According to GFN1-xTB (tight binding), GeCSi6 (No. 35) (remark: doubtful: the cell and its end members may not have kept one structure) has an energy of mixing from GeSi3 and CSi3 in the Cmme structure of -24.98 meV/atom.